Computed values

## NaBa4CuO4(CO3)2 in #121
r²SCAN results
rms displacement along one axis at 298 K (Na): 0.091 Å
rms displacement along one axis at 298 K (Ba): 0.089 Å
rms displacement along one axis at 298 K (Cu): 0.071 Å
rms displacement along one axis at 298 K (C): 0.097 Å
rms displacement along one axis at 298 K (O): 0.135 Å

## BaCaMgSb2 in #36
r2SCAN+rVV10 and r2SCAN results
strongest Raman line: 86 cm-1
strongest Raman line percent of area: 16
strongest Raman line efficiency: 940 ×10⁻⁹ per cm per sr
total Raman efficiency: 5800 ×10⁻⁹ per cm per sr
mean electronic permittivity: 9.14